Calculated properties

1. tetragonal BSi2P [I-42d]: PBEsol stiffness matrix element C33 219.1 GPa, stiffness matrix element C44 115.9 GPa, Poisson's ratio (Voigt–Reuss–Hill average) 0.191, hardness (Vickers, empirical estimate) 14.53 GPa, aggregate compressional wave velocity V_P 9.673 km/s, transverse sound velocity v_t of the polycrystalline aggregate 5.979 km/s